DFT results

Q: What does HSE06 give for an N vacancy near the interface of SiO2 on the polar faces of GaN (3.9 Å into the GaN from interface 1, the Ga face, (0001), of GaN against SiO2, at a site bonded to 4 Ga) (remark: one site in one model; a metastable level; not converged with the cell's size; this method missed its lab check)?
A: The defect transition level (+3/+2) above EV of GaN is 0.57 eV, the depth of the (+3/+2) level below the GaN conduction band minimum is 2.64 eV, the thermodynamic transition level ε(+3/+2) relative to the valence band maximum of amorphous SiO2 is 1.59 eV and the (+3/+2) charge transition level below the CBM of amorphous SiO2 is 5.88 eV.

Task: estimate the transition-state theory on optB88-vdW//r2SCAN+rVV10 (no better than guessing on published processes) result for the initial uptake of Mo(CO)6 after the inhibitor pivalic acid (100 Pa; a full layer wherever it stays) on bare Mo(110) against amorphous Si3N4 having 4.3 NH2 and 4.3 NH sites per nm² (partial pressure of the precursor: 10 Pa) (remark: r2SCAN+rVV10 missed its lab check on sticking probabilities; first steps on ideal surfaces, not a film's selectivity; one patch of a glass that a learned potential made; the limits are for a further step that takes 1 s or no time; the slab has a lower form; this approach missed its lab check on selectivity; uptake on Mo(110) is rough; uptake on Si3N4 is rough).
Answer: lower bound on log10(r_uptake on Mo(110) / r_uptake on Si3N4) at 150 °C -6.2 and upper limit of log10 of the uptake rate on Mo(110) over that on Si3N4 at 150 °C 3.8

Q: What does PBEsol on rescaled r2SCAN geometries give for an unsupported (100) film with a thickness of 0.43 nm, made of cubic nickel monoaluminide (NiAl) [Pm-3m] (3-layer slab, Al-terminated on both sides) (remark: not checked against measurements)?
A: The energy per atom relative to the bulk crystal at 0 K (excess atoms referenced to Al metal) is 0.495 eV per atom and the surface energy per nominal area at 0 K (excess atoms referenced to Al metal) is 1.45 J/m².

Q: What does r2SCAN + spin-orbit coupling give for SrCa2In2Ge [Cmcm] (r2SCAN structure, axes a < b < c)?
A: The a-axis ρ₀λ figure of merit in the constant-mean-free-path approximation is 14.4 ×10⁻¹⁶ Ω m², the ρ₀λ product along b (constant mean free path approximation) is 100 ×10⁻¹⁶ Ω m², the resistivity–mean free path product for transport along c, constant-λ approximation is 118 ×10⁻¹⁶ Ω m² and the product of bulk resistivity and electron mean free path ρ0λ (constant λ, conductivity averaged over directions) is 34.2 ×10⁻¹⁶ Ω m².

Q: What does transition-state theory on rev-vdW-DF2//r2SCAN+rVV10 give for the reaction O-H* + Ru(EtCp)(dmpd) → O-Ru(dmpd)* + EtCpH (Ru(EtCp)(dmpd) = (2,4-dimethylpentadienyl)(ethylcyclopentadienyl)ruthenium) on amorphous SiO2 surface with an OH density of 4.1 nm⁻² (supercell area 1.45 nm², p_gas = 10 Pa) (remark: this method missed its lab check on sticking probabilities; an approximate top, which may be no true saddle; one patch of a glass that a learned potential made; the saddle may be that of another motion; the slab has a lower form; with estimated vibrations)?
A: The log10 of the surface reaction rate constant relative to the adsorbed state, k in s⁻¹, T = 250 °C is 0.1.

Q: What does ωB97M-V without VV10//ωB97X-D3(BJ) give for gaseous MoCp(NH2) (name: amido(cyclopentadienyl)molybdenum) (remark: not checked against measurements)?
A: The mean static electronic polarisability is 15.4 Å³.

Q: What does r2SCAN give for polar orthorhombic (space group No. 29) ZrO2 co-substituted with Y (6.25% of cation sites) and Sc (6.25% of cation sites) plus compensating O-site vacancies (3.12% of O sites) (zero stress, one Zr28Y2Sc2O62 SQS supercell, best unconstrained minimum-energy path found for switching 32 f.u.) (remark: not checked against measurements; a more distorted form of the stress-free polar phase is lower)?
A: The ΔEsw (switching barrier) is 18.7 meV per formula unit.

Q: What does LAK on r2SCAN geometries give for an In atom (neighbours O at 2.09, 2.09, 2.10, 2.16 and 2.21 Å; nearest metal Zn at 3.09 Å; 4.26 Å from the defect) at an O vacancy holding one H (charge 0; as H on metal; the missing O was bonded to 2 In, 1 Ga and 1 Zn; nearest metals In at 2.0 Å, In at 2.1 Å, In at 2.5 Å, Zn at 2.6 Å and Ga at 3.2 Å) in amorphous In-Ga-Zn-O (In:Ga:Zn = 3:1:1) (remark: not checked against measurements; a learned potential made the glass; the isotropic part lacks core polarization; this form is never the stable one in HSE06)?
A: The a_iso(¹¹⁵In) is 33.8 MHz, the ¹¹⁵In hyperfine interaction along the principal axis of weakest coupling is 32.1 MHz, the second-strongest principal hyperfine coupling to the indium-115 nucleus is 32.5 MHz and the A_max(¹¹⁵In) (hyperfine principal value of largest magnitude) is 36.8 MHz.

Q: What does r2SCAN+rVV10 give for aniline adsorbed on Co(0001), with a full layer of H in fcc hollows (coverage 1.19 × 10¹⁴ cm⁻², molecular state)?
A: The E_def(surface) is 0.01 eV, the adsorbate deformation energy is 0.00 eV, the interaction energy (E_int) of the distorted fragments, adsorbate and surface is -0.72 eV and the nonlocal vdW term of the adsorption energy is -0.48 eV.

Q: What does B2GP-PLYP-D3(BJ)//ωB97X-D3(BJ) give for the gas-phase dissociative ionization e⁻ + BMe2Cl → BMeCl + CH3⁺ + 2 e⁻ (remark: not checked against measurements)?
A: The thermochemical reaction threshold ΔE(0 K) is 14.16 eV.

Q: What does transition-state theory on r2SCAN+rVV10 give for (dimethylamino)trimethylsilane adsorbed on chlorinated m-HfO2(-111) (2.3 terminal Cl/nm², 6.9 bridging Cl/nm²) (supercell area 1.31 nm², p_gas = 10 Pa) (remark: not checked against measurements; includes the strain of a crowded layer)?
A: The lg θeq for molecular adsorption at 250 °C, with no reactions considered is -9.1.

Q: What does HSE06 give for Ga-site Li (Li_Ga) in monoclinic gallium oxide (Ga sublattice position coordinated by 4 O atoms, mean separation 1.84 Å, total spin magnetization 3 μB (charge state +1), 2 μB (charge state 0), metastable state of the 0 defect) (remark: the spin is unsure)?
A: The configuration coordinate displacement ΔQ for the +1/0 transition is 2.36 amu^½ Å and the largest atom displacement on changing charge state, +1/0 is 0.17 Å.